Formula	Space group	System	Theory	Result
LiBa3N	C2/m, No. 12	-	r2SCAN meta-GGA	volume 40.1 Å³ per atom
Ag4TeO5	C2/c, No. 15	-	r²SCAN+rVV10	volume 13.4 Å³ per atom
antiperovskite Sr3BiN	-	-	HSE06 hybrid DFT	volume 28.4 Å³ per atom
LiSiB	P6_3mc, No. 186	carriers: electrons, per-atom: 0.1	r2SCAN meta-GGA	superconducting temperature with 0.1 electrons per atom in r2SCAN 35.3 K; superconducting temperature by anisotropic theory with 0.1 electrons per atom in r2SCAN 36.8 K; electron-phonon coupling λ with 0.1 electrons per atom in r2SCAN 1.34; logarithmic mean energy of the phonons that couple with 0.1 electrons per atom in r2SCAN 28.1 meV
FeNiAl5	Amm2, No. 38	-	r2SCAN meta-GGA	bulk modulus 131 GPa
Rb2PtS2	Immm, No. 71	-	r²SCAN+rVV10	mean energy of the longitudinal polar phonons 19 meV; static permittivity behind the polarons 7.9
ZrPd2	Immm, No. 71	(110) facet	r²SCAN+rVV10	work function 4.16 eV
Ta4Ir5	I4/mmm, No. 139	(101) facet	r2SCAN meta-GGA	surface energy 3.02 J/m²
Ho2Ni5B4	C2/m	-	r2SCAN meta-GGA	bulk modulus 171 GPa
SrPd2Au4	I4/mmm	(112) surface	r2SCAN meta-GGA	surface energy 0.98 J/m²
Ta4GeC2	Cmcm, No. 63	-	the Boltzmann equation for a metal (on r²SCAN's electron-phonon coupling, with PBEsol's spin-orbit correction)	mean free path of electrons at 300 K in r2SCAN, with any correction for spin-orbit coupling 3.3 nm; phonon-limited resistivity at 300 K in r2SCAN, with any correction for spin-orbit coupling 69.39 μΩ cm; resistivity at 300 K of a square wire 8 nm wide in r2SCAN, with any correction for spin-orbit coupling 67.9 μΩ cm; Drude lifetime of the electrons at 300 K in r2SCAN, with any correction for spin-orbit coupling 7.8 fs; ratio of the highest to the lowest resistivity by direction 1.65; phonon-limited resistivity at 300 K along the best direction 51.90 μΩ cm
Mg2Cd2Te3Se	C2	-	G0W0 with spin-orbit coupling	calculated band gap 2.62 eV
CaCuIn2	Cmcm, No. 63	(130) facet	GGA-PBEsol	work function 3.63 eV
Ag2BeSnSe4	I-4	-	a photodiode's simulation (drift-diffusion, with HSE06's gap and carriers and r²SCAN's spectrum)	photodiode bandwidth 14.96 GHz; bandwidth-efficiency product 7.05 GHz; saturation current density 5662.1 A/cm²
BaSrHfZrO6	F-43m	-	r2SCAN meta-GGA	calculated band gap 4.02 eV
In3Se2S2	R-3m, No. 166	(0001) facet	r2SCAN meta-GGA	work function 5.12 eV